ordered Cd₀.₇₅Zn₀.₂₅Se (space group P3m1) (-2.25% biaxial strain in the (0001) plane) was studied in PBEsol, where its electron effective mass equals 0.06 m_e.
Mg₂Cd₃S₄Se (space group R3m) was studied in SevenNet-0 (machine-learned potential), where its formation energy equals -0.92 eV/atom.
Within PBEsol, tetragonal strontium magnesium molybdenum oxide (+2.4% uniaxial strain along [100]) is found to have an energy relative to the unstrained cell of 4.198 meV/atom and a uniaxial stress, positive in tension of 4.535 GPa.
InSnPBr (space group R3m) was studied in optB88-vdW, where its elastic constant C13 equals 21.33 GPa, its elastic constant C33 equals 38.30 GPa, its elastic constant C44 equals 11.42 GPa and its Poisson's ratio (Hill average) equals 0.313.
Within PET-MAD-S 1.6 (machine-learned potential), Li₄AgI₅ (lithium silver iodide) (space group I4/mmm) is found to have a formation energy of -1.28 eV/atom.
CuGaW₂O₈ (copper gallium tungsten oxide) (space group P2) (+0.75% biaxial strain in the (100) plane) was studied in CHGNet 0.3.0 (machine-learned potential), where its volume equals 11.4 Å³/atom.
the Ag-Cu compound AgCu (space group P4/mmm) (+1.5% uniaxial strain along [001]) was studied in r2SCAN, where its density of states within about 0.2 eV of the Fermi level equals 0.274 states/eV per atom and its mean Fermi velocity equals 10.47 10⁵ m/s.
ordered Si₀.₅Ge₀.₂Sn₀.₃ (space group R3m) (at 1.5 GPa) was studied in LDA (remark: doubtful), where its density of states within about 0.2 eV of the Fermi level equals 0.110 states/eV per atom.
Within MACE-MPA-0 (machine-learned potential), ordered HgS₀.₅Se₀.₅ (space group P4̄m2) (+1% biaxial strain in the (001) plane, other dimensions held) is found to have an energy relative to the unstrained cell of 1.611 meV/atom and a mean in-plane stress, positive in tension of 0.869 GPa.
In₃GaSe₃S (space group P3m1) (+1% biaxial strain in the (0001) plane) was studied in PBE+D3(BJ) (remark: doubtful: the gap is so narrow that the bands may be inverted), where its electron effective mass equals 0.07 m_e.
Within GLLB-SC, WMoSe₂Te₂ (space group P6̄m2) is found to have a hole mass (harmonic mean over directions) of 0.841 m_e.
Within PET-OMat-S (machine-learned potential), the Fe-Pt-Pd compound Fe₆PtPd (space group P4/mmm) is found to have a lowest optical phonon at the zone centre (negative if imaginary) of 88.16 cm⁻¹.